Crystal & Space group & System & Method & Remark & Result \\
\hline
reduced-density amorphous InGaZnO4 (ρ = 5.53 g cm⁻³) & - & In atom (bonded to 5 O; to 6 O without the defect; 2.58 Å from the defect) at interstitial H (charge -1; as a hydroxyl; nearest metals Zn at 2.3 Å, In at 2.6 Å, Zn at 2.9 Å, In at 2.9 Å and Ga at 2.9 Å) & HSE06 on r²SCAN geometries & such values missed their lab check, which had only other elements; a learned potential made the glass; metals trap two of the electrons, and in HSE06 such forms are almost never as stable as charge +1 & ¹¹⁵In quadrupolar coupling constant C_Q 146 MHz \\
acid hydrolysis of the Si–N bond in the silicon nitride cluster model Si(NH2)F2-N(SiH3)2 by H3O⁺ in aqueous solution & - & with 3 extra explicit water molecules and 1 M etchant, via an associative route & ωB97M-V/SMD//B3LYP-D4 & this method missed its lab check; ωB97M-V's Si-N barriers are far below those from measured etch rates & largest free energy barrier at 25 °C measured from the reactants or any preceding minimum 35.9 kJ/mol; base-10 logarithm of the per-bond Eyring rate in s⁻¹ at 25 °C and an etchant concentration of 1 mol L⁻¹ 6.5; Eyring log(k2/M⁻¹ s⁻¹) per bond at 25 °C and infinite dilution 6.5 \\
AlMeCl2 adsorbed on bare Cu(111) & - & undissociated, 1.14 molecules/nm² & vdW-DF2 & the same calculation in r2SCAN+rVV10 missed its lab check; counts from the monomer, though the vapour can be largely dimers & energy of adsorption, negative when adsorption is favorable -0.60 eV \\
Ce in place of Hf at the 180° domain wall on (100) in polar orthorhombic (Pca21) Hf0.5Zr0.5O2 & - & with the tetragonal pattern reversed and the polar layers in register, cations ordered in planes that alternate along c, charge 0, defect at (0, 0, 0) of the non-polar parent's cell, one defect per 51 Å² of wall, wall moving with oxygen crossing the cation plane & PBEsol on r²SCAN+rVV10 geometries & not checked against measurements; the wall slides freely from some places & ΔE_barrier for the DW to pass the defect, overall, easier direction 0.338 eV; ΔE_barrier for the DW to pass the defect, overall, harder direction 0.380 eV \\
Au3Zr & No. 59 & r2SCAN-relaxed structure, a < c < b & PBEsol + Boltzmann transport with a constant relaxation time & the same calculation in r2SCAN missed its lab check on Hall coefficients for a constant mean free path; the mean Hall coefficient's sign depends on the scattering that is assumed; so anisotropic that a polycrystal's value can lie far from the mean & weak-field ordinary Hall coefficient at 295 K with the magnetic field along the a axis -3.34 ×10⁻¹⁰ m³/C; 295 K ordinary Hall coeff. (low field, B along b, − for electrons, + for holes) -1.25 ×10⁻¹⁰ m³/C; low-field ordinary Hall coefficient RH at 295 K for B ∥ c -1.54 ×10⁻¹⁰ m³/C; ordinary Hall coefficient R0 in the weak-field limit at 295 K, averaged over directions (negative for electron-like carriers) -2.04 ×10⁻¹⁰ m³/C \\
CaP2Rh2 & No. 139 & r²SCAN geometry & LAK + Boltzmann transport with a constant mean free path & the same calculation in r2SCAN missed its lab check; so anisotropic that a polycrystal's value can lie far from the mean & weak-field ordinary Hall coefficient at 295 K with the magnetic field along the a axis 0.767 ×10⁻¹⁰ m³/C; low-field ordinary Hall coefficient RH at 295 K for B ∥ c 3.71 ×10⁻¹⁰ m³/C; ordinary Hall coefficient R0 in the weak-field limit at 295 K, averaged over directions (negative for electron-like carriers) 1.75 ×10⁻¹⁰ m³/C \\
zinc-blende BP & F-43m & - & RPBE//rev-vdW-DF2 & not checked against measurements & ΔfH at T = 298 K, harmonic, referenced to α-B + black P -0.420 eV/atom \\
In-Ga-Zn oxide (amorphous, 2:1:3 metal atomic ratio) & - & O atom (bonded to 1 In, 1 Ga and 1 Zn; 2.49 Å from the defect) at interstitial H (charge -1; as H on metal; nearest metals Ga at 1.7 Å, Zn at 2.0 Å, Zn at 2.4 Å, Zn at 2.8 Å and Zn at 3.2 Å) & r2SCAN & not checked against measurements; a learned potential made the glass; usually not the lowest form at this charge; without the cell's charged background, about 0.2 eV higher per unit of positive charge; with the core hole its sign may differ & O 1s BE shift (initial state only) vs. mean O BE of the defect-free film -0.09 eV; initial-state contribution to the O 1s binding energy shift, referenced to the same atom with no defect present -0.28 eV \\
unsupported 6-cation-layer Hf0.5Zr0.5O2 (001) slab cleaved from the tetragonal P42/nmc phase & - & top and bottom each with 2 replacement(s) of one O by 2 F per 26 Å² cell, alternating atomic layers of Hf and Zr, (hkl) in the 3.6 × 3.6 × 5.2 Å setting & HSE06 on r²SCAN+rVV10 geometries & not checked against measurements; the film left that phase as it relaxed, and what it became depends on the search; the k-mesh can miss a band edge & mean IE of the two faces 9.43 eV; electron affinity χ (two-surface average) 3.51 eV; calculated band gap (counting any surface states) 5.92 eV \\
4H-carborundum & - & oxygen at an interstitial site adjacent to silicon-site arsenic, 4H, q = -1, Si site (4 × C at 1.88–1.89 Å) & r2SCAN & such values missed their lab check & defect-induced change in the 2p binding energy of one silicon atom 3.0 Å from the center of the defect (initial-state model, relative to the perfect crystal) -0.59 eV; defect-induced change in the 1s binding energy of one carbon atom 3.1 Å from the center of the defect (initial-state model, relative to the perfect crystal) 0.58 eV; defect-induced change in the 1s binding energy of one carbon atom 3.3 Å from the center of the defect (initial-state model, relative to the perfect crystal) -1.22 eV; defect-induced change in the 1s binding energy of one carbon atom 3.4 Å from the center of the defect (initial-state model, relative to the perfect crystal) -1.21 eV; defect-induced change in the 2p binding energy of one silicon atom 3.7 Å from the center of the defect (initial-state model, relative to the perfect crystal) -0.08 eV; defect-induced change in the 1s binding energy of one carbon atom 3.8 Å from the center of the defect (initial-state model, relative to the perfect crystal) -0.60 eV \\
GeAsSe & Pnna & interstitial Ru & r²SCAN+rVV10 & - & ruthenium Bader net charge at a total defect charge of +2 0.03 e; ruthenium Bader net charge at a total defect charge of +1 -0.02 e; ruthenium Bader net charge at a total defect charge of 0 -0.10 e; ruthenium Bader net charge at a total defect charge of -1 -0.12 e; ruthenium Bader net charge at a total defect charge of -3 -0.24 e \\
monoclinic (P21/c) ZrO2 with Si on 6.25% of the cation sites, with the dopants filling adjacent cation planes in turn, normal to the polar phase's c axis & - & stress-free, Zr30Si2O64 cell & r2SCAN & the monoclinic phase is strongly distorted & one third of the trace of the static dielectric tensor at fixed strain 19.2; smallest principal component of the clamped static dielectric tensor 16.3; middle principal static relative permittivity at fixed strain 19.3; maximum principal value of the clamped static dielectric tensor (constant strain) 22.0 \\
decomposition of surface-bound cyclo[CH(SiI2)CHCHCHCH] to surface cyclopentadienyl and surface SiI2 on CoSi2(111) terminated by Si & - & - & harmonic transition-state theory on optB88-vdW//rev-vdW-DF2 & the same calculation in rev-vdW-DF2 missed its lab check on barriers & log₁₀ of the forward rate constant kf (s⁻¹) at 200 °C 8.6; log₁₀ of the forward rate constant kf (s⁻¹) at 300 °C 9.5; log₁₀ of the forward rate constant kf (s⁻¹) at 400 °C 10.2; log10 of the reverse rate coefficient in s⁻¹ per surface site at 300 °C, for unit coverages of the reacting species 8.7 \\
a-HfO2 with a surface OH coverage of 6.7 per nm² & - & reaction O-[C5H13O2Si]* + Hf(OtBu)4 → O-Hf(OtBu)3* + [C5H13O2Si]OtBu* (Hf(OtBu)4 = tetrakis(tert-butoxo)hafnium) at a full inhibitor layer of trimethoxy(propyl)silane (bound by Si(nPr)(OMe)3 + H* → SiC5H13O2* + CH4O; 2.5 per nm²), less one molecule per cell,, in-plane cell area 1.19 nm², pressure of the gas 10 Pa & transition-state theory on r²SCAN+rVV10 & not checked against measurements; an unconfirmed saddle; crowded by its periodic images; one patch of a glass that a learned potential made; with estimated vibrations & log₁₀ of the Arrhenius prefactor for the surface reaction starting from the adsorbed state, in s⁻¹, at 250 °C 8.8; log10 of the surface reaction rate constant relative to the adsorbed state, k in s⁻¹, T = 250 °C -7.5 \\
gas-phase reaction Al(OMe)3 + HF → AlF(OMe)2 + MeOH & - & - & ωB97M(2)//PBE0-D3(BJ) & not checked against measurements & ΔH_298K for the reaction -46.5 kJ/mol \\
gaseous BaF & - & name: barium monofluoride & binary-encounter-Bethe (BEB) theory on Hartree-Fock orbitals with an ωB97M-V threshold & not checked against measurements; too low, as an outer core shell is left out & total electron-impact ionization cross section at 50 eV 6.66 Å²; total electron-impact ionization cross section at 70 eV 6.14 Å²; total electron-impact ionization cross section at 100 eV 5.46 Å²; total electron-impact ionization cross section at 200 eV 3.98 Å²; total electron-impact ionization cross section at 500 eV 2.26 Å²; total electron-impact ionization cross section at 1000 eV 1.36 Å² \\
pristine RuAl(110) & - & surface Ru atom (bonded to 6 Al and 4 Ru, and to Cl and Ga of the adsorbate; 0.2 Å above the adsorbate-free surface's top heavy atom) beside reacted GaCl3 (split into ClGa (on Ru) and 2 × Cl (on Al and Ru)), coverage 1.00 × 10¹⁴ cm⁻² & r²SCAN ΔSCF on r²SCAN+rVV10 geometries & its lab check passed, but had no case like this; other products may be lower & XPS chemical shift of Ru 3d5/2 from the substrate component 0.14 eV; initial-state contribution to the Ru 3d5/2 core-level shift relative to the substrate peak 0.18 eV; final-state term of ΔEB(Ru 3d5/2) relative to the substrate peak -0.04 eV \\
a-InZnO (In:Zn = 1:5) & - & O atom (bonded to 1 In and 3 Zn; 3.62 Å from the defect) at interstitial H (charge +1; as a hydroxyl; nearest metals Zn at 2.5 Å, Zn at 2.5 Å, Zn at 2.6 Å, Zn at 2.7 Å and Zn at 2.8 Å) & r2SCAN & not checked against measurements; a learned potential made the glass; includes a lasting rearrangement of the glass; without the cell's charged background, about 0.2 eV higher per unit of positive charge; with the core hole its sign may differ & O 1s BE shift (initial state only) vs. mean O BE of the defect-free film -0.11 eV; initial-state contribution to the O 1s binding energy shift, referenced to the same atom with no defect present 0.05 eV \\
Cu3Pt & No. 221 & glide on (111) with slip vector 1/6[11-2], interplanar spacing 2.13 Å at the slip plane & r2SCAN & - & magnitude of the slip displacement vector 1.504 Å \\
the transition state of the gas-phase silylation Co(CH2CHCH2)(CO)3 + SiH4 → Co(SiH3)(CO)3 + CH3CHCH2 & - & singlet path & ωB97X-D3(BJ) & - & distance between the H and C atoms of the bond being made 1.60 Å; Mayer bond order of the incipient H···C bond 0.29 \\
ZrN (zirconium(III) nitride) & No. 225 & freestanding (110) thin film (t = 0.49 nm), 3 monolayers & PBEsol on rescaled r²SCAN geometries & this method missed its lab check on elements' work functions & electron work function 3.33 eV \\
isolated neutral N–Ar atom pair & - & lowest state found, referenced to the free atoms & scalar-relativistic r²SCAN & not checked against measurements & pair potential V(r) at r = 0.8 Å 75.05 eV; pair potential V(r) at r = 0.9 Å 43.68 eV; pair potential V(r) at r = 1 Å 25.90 eV; pair potential V(r) at r = 1.1 Å 15.86 eV; pair potential V(r) at r = 1.2 Å 10.17 eV; pair potential V(r) at r = 1.3 Å 6.938 eV \\
aqueous cleavage of the Si-O bond of Si(OPO(OH)2)(OSiH3)2-OSiH3 (a cluster model of SiO2) by HF with H3O⁺ & - & reactants plus 3 explicit H2O, preformed etchant complex conc. 1 M, associative mechanism & ωB97M-V/SMD//B3LYP-D4 & this method missed its lab check & electronic energy of the exit-channel complex relative to the separated-reactant asymptote -71.8 kJ/mol \\
MoN (molybdenum mononitride) & No. 62 & copper diffusing by the vacancy mechanism, substituting for Mo, with an Mo vacancy partner, cell setting b < c < a & PBEsol on r²SCAN geometries & not checked against measurements; the perfect host can distort, which makes this less sure; a structure wasn't relaxed in its final electronic state & binding energy of the solute–vacancy pair (positive values mean binding) 0.20 eV \\
α-As2Te3 & C2/m & Zn on As's site, on the 4i site with 6 Te neighbours at a mean 2.88 Å & r²SCAN+rVV10 & - & zinc Bader net charge at a total defect charge of +1 0.52 e; zinc Bader net charge at a total defect charge of -1 0.55 e \\
extra Ga atom in hydrogenated amorphous silicon carbide (SiC:H) with 42% H & - & q = 0, mean over supercells & HSE06 on r²SCAN geometries & not checked against measurements; the glass is a bond-switching model; charge or spin leaves the guest in some cells & Em (10 Å, from lowest-energy site) 2.15 eV \\
In-Ga-Zn oxide (amorphous, 2:1:2 metal atomic ratio) & - & O atom (bonded to 3 In and 1 Zn; 3.47 Å from the defect) at an O vacancy holding one H (charge -1; as H on metal; the missing O was bonded to 1 In, 1 Ga and 2 Zn; nearest metals Ga at 1.5 Å, In at 1.9 Å, Zn at 2.2 Å, In at 3.0 Å and In at 3.6 Å) & r2SCAN & such values missed their lab check; a learned potential made the glass; metals trap two of the electrons, and in HSE06 such forms are almost never as stable as charge +1 & C_Q(¹⁷O) -2.06 MHz; EFG asymmetry parameter η 0.31 \\
InAs (indium monoarsenide) & No. 216 & sulfur on an arsenic site at a coherent twin boundary (CTB) on (111), rotational twin, defect charge q = +1 & PBEsol on r²SCAN geometries & not checked against measurements & dopant segregation energy at the site closest to the fault plane, taken from the side of the polar fault with the lower dopant energy, negative values meaning segregation is favored -0.018 eV \\
HfOs & Pm-3m & r2SCAN structure & HSE06 & - & ρ₀λ product (constant mean free path approximation) 36.2 ×10⁻¹⁶ Ω m² \\
polar orthorhombic HfO2 with Ce substituting for 6.25% of the cations & - & (111) epitaxial film, biaxial strain of -3%, alloy modelled by one Hf30Ce2O64 SQS, spatially uniform switching via a tetragonal structure & HSE06 on r²SCAN+rVV10 geometries & - & calculated band gap (at the transition state) 4.25 eV \\
stack of ZrO2 (monoclinic, (010) orientation) between TiN(001) electrodes with its oxygen content raised by 5.5 atoms/nm² & - & O atom (bonded to 4 Zr at 2.13 to 2.34 Å; 4.5 Å into the monoclinic ZrO2(010) from the electrode's outer plane) in a stack & r²SCAN ΔSCF & atoms' shifts narrowly missed their lab check; one small model of the interface; the oxide's binding energies are probably too high & Fermi-level-referenced O 1s binding energy (calibrated with one measured line) 530.84 eV \\
reaction CH2CHCCH2* + O* → CH2CCHCH* + OH* on the Ru(10-15) surface & - & - & r²SCAN+rVV10//rev-vdW-DF2 & not checked against measurements & reaction energy E_rxn, non-interacting separate adsorbates 0.02 eV \\